First-principles data

We ran r²SCAN+rVV10, averaged at 300 K on Ag3ClSe3Te (R3m, #160) and found that its ⟨mh*⟩ is 0.77 mₑ.

We ran r²SCAN, averaged at 300 K on Bi12O20Ti (I23, #197) and found that its ⟨mh*⟩ is 1.37 mₑ.

We ran r²SCAN+rVV10, averaged at 300 K on Al2InN3 (Cmc21, #36) and found that its ⟨mh*⟩ is 1.60 mₑ.

When β-Mg3As2 (P-3m1) is calculated with a calculation of effective masses (r²SCAN on HSE06's structure, without spin-orbit coupling), the ⟨mh*⟩ is 0.32 mₑ, the DOS effective mass of electrons mde is 0.72 mₑ, the electron effective mass in the lightest direction is 0.25 mₑ, the largest principal value of the conduction-band effective mass tensor is 0.34 mₑ, the interband spacing to the next-higher band at the electron band edge is 3.73 eV and the hole density-of-states effective mass is 0.60 mₑ.

We ran r²SCAN, averaged at 300 K on hafnium disulfide (HfS2) (R-3m, #166) and found that its ⟨mh*⟩ is 0.54 mₑ.

When sodium zirconate (Na2ZrO3) (C2/m, #12) is calculated with r²SCAN+rVV10, averaged at 300 K, the ⟨mh*⟩ is 4.33 mₑ.

We ran a calculation of effective masses (r²SCAN on HSE06+D3's structure, without spin-orbit coupling) on GaPSe3 (R-3, #148) and found that its ⟨mh*⟩ is 1.29 mₑ, its DOS effective mass of electrons mde is 3.01 mₑ, its electron effective mass in the lightest direction is 0.47 mₑ, its largest principal value of the conduction-band effective mass tensor is 2.32 mₑ, its interband spacing to the next-higher band at the electron band edge is 0.18 eV and its hole density-of-states effective mass is 3.31 mₑ.

We ran r²SCAN+rVV10, averaged at 300 K on mercurous tungstate (Hg2WO4) (C2/c, #15) and found that its ⟨mh*⟩ is 0.70 mₑ.